DFT results

Q: What does r²SCAN give for the (101) face of Sr<sub>8</sub>Ca intermetallic in #139 (10.6 Å thick)?
A: The E<sub>surf</sub> is 0.44 J m⁻².

Q: What does r²SCAN give for zirconium replacing scandium (Zr<sub>Sc</sub>) (14-fold site) in Sc<sub>4</sub>PtCu<sub>2</sub>Ga intermetallic in #166 (substitution level 1/16)?
A: The DOS within ~0.4 eV of E<sub>F</sub> is 0.627 states/eV per atom.

Q: What does r²SCAN give for Pd3In2As in Cmc21 (remark: doubtful: it includes the strain energy of another functional's geometry)?
A: The ΔH<sub>f</sub> is -0.49 eV per atom.

Task: estimate the r²SCAN result for a neutral vacant tin site (Va<sub>Sn</sub>) (site 1 of 2) in lead tin sulfide (PbSn<sub>2</sub>S<sub>3</sub>) in #2 (cell size N<sub>atoms</sub> = 36).
Answer: calculated largest energy gap near the Fermi level 1.392 eV and calculated energy of the lowest unoccupied state relative to the highest occupied state 0.000 eV

Task: estimate the r²SCAN result for a neutral vacant nickel site (Va<sub>Ni</sub>) (12-fold site) in Ni<sub>2</sub>CuAl<sub>5</sub> intermetallic in #160 (cell size N<sub>atoms</sub> = 32).
Answer: DOS within ~0.4 eV of E<sub>F</sub> 0.393 states/eV per atom

Task: estimate the HSE06 result for a (100) film of Y<sub>4</sub>Ru<sub>3</sub>Ni intermetallic (~7 Å thick ({110} of the parent cubic lattice)).
Answer: DOS within ~0.2 eV of E<sub>F</sub> 0.695 states/eV per atom

Q: What does HSE06 give for a neutral vacant iridium site (Va<sub>Ir</sub>) (next to 8 Ir and 4 Ni) in RuIr<sub>6</sub>Ni intermetallic in #123 (32-atom host supercell, chemical potentials taken from the elemental phases) (remark: doubtful: it includes the strain energy of another functional's geometry)?
A: The energy of formation is 2.98 eV.

Task: estimate the HSE06 result for the (001) face of CaMg<sub>4</sub>Ag<sub>2</sub> intermetallic in #136 (11.3 Å thick) (remark: doubtful).
Answer: DOS within ~0.2 eV of E<sub>F</sub> 0.339 states/eV per atom

Task: estimate the r²SCAN result for the (101) surface of Mg5Ni in P4/mmm (9.0 Å film) (remark: doubtful).
Answer: DOS within ~0.2 eV of E<sub>F</sub> 0.469 states/eV per atom

Q: What does r²SCAN give for Zn<sub>3</sub>Ga<sub>3</sub>Al intermetallic in #148?
A: The unit-cell parameter a is 8.090 Å and the c lattice constant is 12.07 Å.

Task: estimate the PBEsol result for the (100) face of yttrium iron boride (YFeB) in #129 (5.3 Å thick).
Answer: E<sub>surf</sub> 2.13 J m⁻²

Task: estimate the HSE06 result for a neutral vacant tin site (Va<sub>Sn</sub>) in SiSn<sub>2</sub>Sr<sub>6</sub> in #157 (27-atom host supercell, chemical potentials taken from the elemental phases) (remark: doubtful: it includes the strain energy of another functional's geometry).
Answer: energy of formation 2.85 eV

Q: What does HSE06 give for a neutral As vacancy in Ti6AuAs2 in P31m (27-atom cell, from the pure elements) (remark: doubtful: it includes the strain energy of another functional's geometry)?
A: The energy of formation is 5.23 eV.

Q: What does HSE06 give for the (110) face of HfTiPdCu intermetallic in #99 (4.5 Å thick)?
A: The electron work function is 3.91 eV.

Q: What does HSEsol give for the (11-20) face of Ti<sub>2</sub>V<sub>4</sub>W<sub>3</sub> intermetallic in #164 (8.7 Å thick)?
A: The DOS within ~0.2 eV of E<sub>F</sub> is 0.944 states/eV per atom.

Task: estimate the r²SCAN result for calcium replacing yttrium (Ca<sub>Y</sub>) (12-fold site) in yttrium platinum silicide (Y<sub>2</sub>Pt<sub>5</sub>Si<sub>2</sub>) in #123 (substitution level 1/8).
Answer: DOS within ~0.4 eV of E<sub>F</sub> 0.375 states/eV per atom